First-principles data

PBE0-D3(BJ)/SMD//B3LYP-D4 run on neutral hydrolysis of the Si(OH)2-Si backbond in water on an edge of the H-capped Si10 cage model of Si(100), 3 additional explicit water molecules, pure water, direct pathway without an adduct (remark: this method missed its lab check; the change with temperature is unreliable) finished: log10 k (Eyring, per bond, k in s⁻¹, 80 °C, pure water) = 2.0, log10 k (Eyring, per bond, k in s⁻¹, 160 °C, pure water) = 2.4
scalar-relativistic r²SCAN run on isolated neutral Nb–Hf atom pair, Hf → Nb (at rest), vs. E_lab, classical scattering on the repulsive part of V(r), lowest state found (remark: not checked against measurements) finished: nuclear stopping cross section at 292 eV = 623 eV Å², nuclear stopping cross section at 876 eV = 1250 eV Å², nuclear stopping cross section at 2921 eV = 2440 eV Å², nuclear stopping cross section at 8764 eV = 4100 eV Å²
RPA+rSE@PBEsol//r²SCAN+rVV10 run on HNMe2 adsorbed on Si(111), with one H on each top Si atom, coverage 0.87 per nm², intact (remark: not checked against measurements) finished: binding energy to the surface (negative if bound) = -0.28 eV
r²SCAN ΔSCF on r²SCAN+rVV10 geometries run on Ir(111) surface with a 1/4 ML (2×2) oxygen overlayer in fcc hollow sites, surface Ir atom (bonded to 9 Ir, and to O of the adsorbate; 1.2 Å below the adsorbate-free surface's top heavy atom; Ir-Ir 2.66 to 2.75 Å, Ir-adsorbate O 2.05 Å) beside reacted acetic acid (split into C2H3O (on Ir and O) and OH (on Ir)), 0.98 nm⁻² coverage (remark: other products may be lower) finished: Ir 4f7/2 binding energy (referenced to the Fermi level, calibrated to one measured line) = 60.63 eV, Ir 4f7/2 core-level shift with respect to the substrate line = -0.18 eV, Ir 4f7/2 initial-state shift vs. the substrate line = -0.24 eV, ΔBE_final(Ir 4f7/2) vs. substrate peak = 0.06 eV
PBEsol run on tetragonal (P42/nmc) HfO2 with Y on 6.25% of the cation sites and compensating vacancies on 1.56% of the O sites, with the dopants filling adjacent cation planes in turn, normal to the polar phase's c axis, stress-free, Hf30Y2O63 cell (remark: the same calculation in r2SCAN+rVV10 missed its lab check; the cell is held, and may deform if free) finished: mean static dielectric constant at fixed strain = 64.0, minimum principal static dielectric constant (clamped, constant strain) = 22.7, intermediate principal value of the clamped static dielectric tensor = 64.7, highest principal static k value at fixed strain = 104.6
rev-vdW-DF2 run on CH3CCH2 adsorbate on a Mo/Si-terminated (110) slab of tetragonal MoSi2 finished: net QTAIM charge on the adsorbate = -1.53 e, change in work function due to adsorption of one adsorbate per 1.25 nm² = -0.39 eV, maximum harmonic vibrational wavenumber of the adsorbate = 2989 1/cm
HSE06 (partly with r²SCAN force constants) + T-matrix and Boltzmann transport run on zinc-blende InP (F-43m), H on P's site, charge +2, H relaxed off the site, no free-carrier scattering (remark: the same calculation in r2SCAN missed its lab check on dopants that give free carriers; the defect's scattering is probably a little low) finished: κ_lat(300 K) at a defect concentration of 1×10¹⁷ cm⁻³ = 69.8 W m-1 K-1, κ_lat(300 K) at a defect concentration of 1×10¹⁸ cm⁻³ = 59.0 W m-1 K-1, lattice heat conductivity for 1 × 10¹⁹ defects per cubic centimeter at 300 K = 35.9 W m-1 K-1, κph (T = 300 K, N_def = 1 × 10²⁰ cm⁻³) = 16.5 W m-1 K-1, κL at 300 K with 1 × 10²¹ defects/cm³ = 6.21 W m-1 K-1
scalar-relativistic CCSD(T) run on isolated neutral Ti–Rh atom pair, lowest state found, referenced to the free atoms (remark: not checked against measurements) finished: interaction energy at a separation of 0.7 Å = 532.1 eV, interaction energy at a separation of 0.8 Å = 299.4 eV, interaction energy at a separation of 0.9 Å = 173.4 eV, interaction energy at a separation of 1 Å = 102.2 eV, interaction energy at a separation of 1.1 Å = 59.98 eV, interaction energy at a separation of 1.2 Å = 34.09 eV